| crystal | symmetry | theory | resistivity times mean free path along worst axis [×10⁻¹⁶ Ω m²] |
|---|---|---|---|
| AuHfN | I4/mmm | r²SCAN | 43.7 |